Calculated properties

According to DFT-r2SCAN, Hg2RbCsSbP (No. 164) has a formation energy of -0.38 eV/atom. At the DFT-r2SCAN level, Hf2LuCo9 intermetallic (No. 166) (remark: doubtful: the cells may be in different spin or electronic states, so their differences needn't come from the stated change) shows a formation energy of -0.23 eV/atom. Experimentally, LaSb (NaCl type, Fm-3m) has a formation enthalpy of -70.8 kcal/mol, or -1.54 eV/atom. At the DFT (LDA) level, LaSb (P4/mmm) shows a formation energy of -1.02 eV/atom. At the DFT (LDA) level, Co3As (cobalt arsenide) (No. 223) (remark: doubtful: it includes the strain energy of another functional's geometry) shows a formation energy of 0.10 eV/atom. According to DFT-PBEsol, Sn2Mg2STe3 (No. 99) has a formation energy of -0.57 eV/atom. According to DFT-r2SCAN, Cd2GeSiP4 (I-4) has a formation energy of -0.22 eV/atom. At the DFT-PBEsol level, Sr3Zn3SeTeS4 (C2) shows a formation energy of -1.23 eV/atom. At the DFT-PBEsol level, Zr2WRu3Si3 (zirconium tungsten ruthenium silicide) (No. 38) shows a formation energy of -0.75 eV/atom. At the DFT (LDA) level, distrontium iridium tetroxide (No. 139) (remark: doubtful) shows a formation energy of -2.34 eV/atom. At the DFT-PBEsol level, tetragonal CoBaS2 shows a formation energy of -1.25 eV/atom. At the SevenNet-0 (machine-learned potential) level, Mg2FeTaN4 (magnesium iron tantalum nitride) (No. 10) (remark: not the ground state) shows a formation energy of -0.74 eV/atom. At the r2SCAN+rVV10 level, Bi2Pb2S3Po2 (No. 164) shows a formation energy of -0.48 eV/atom. According to DFT-PBEsol, Bi4Mg4Sr3BaS2 (No. 38) has a formation energy of -0.98 eV/atom. At the SevenNet-l3i5 (machine-learned potential) level, Ag2Cu7 intermetallic (No. 162) shows a formation energy of 0.08 eV/atom. According to SCAN, MgCdZn4Se6 (magnesium cadmium zinc selenide) (No. 156) (remark: doubtful: it includes the strain energy of another functional's geometry) has a formation energy of -0.85 eV/atom. At the MS0 level, Y4InGaN2 (yttrium indium gallium nitride) (No. 187) shows a formation energy of -1.13 eV/atom. At the GAM level, DyPdCu3Au intermetallic (No. 160) (remark: doubtful: it includes the strain energy of another functional's geometry) shows a formation energy of -0.18 eV/atom. According to DFT-PBEsol, BaMgCdGa2 intermetallic (No. 22) has a formation energy of -0.38 eV/atom. At the DFT-r2SCAN level, CeFeGa2 (Cmcm) shows a formation energy of -0.22 eV/atom. At the DFT-r2SCAN level, Cd2PbSe2Te (No. 156) shows a formation energy of -0.57 eV/atom. At the WC level, CaRhAs (calcium rhodium arsenide) (No. 198) shows a formation energy of -0.82 eV/atom. According to DFT (LDA), TiAgCoCu intermetallic (No. 47) (remark: doubtful: it includes the strain energy of another functional's geometry) has a formation energy of 0.01 eV/atom. At the RPA@r2SCAN level, PdCu2Zn2 (R-3m) shows a formation energy of -0.27 eV/atom. According to r2SCAN+SOC, Sc2Ag2Cu2InSn (P-4m2) has a formation energy of -0.32 eV/atom.